DFT results

Calculations on MnPt2 (space group P4/mmm, no. 123) with r²SCAN yield a net spin moment of 0.00 μB/atom.
Calculations on Co2NiO6Sn (space group R3, no. 146) with r2SCAN+U+rVV10 yield a net spin moment of 0.10 μB/atom.
Calculations on CuH6RaRh (space group P-6m2, no. 187) with r²SCAN yield a net spin moment of 0.00 μB/atom.
With r²SCAN, we obtain for Sr2TiVN4 (space group P4mm) a net spin moment of 0.00 μB/atom.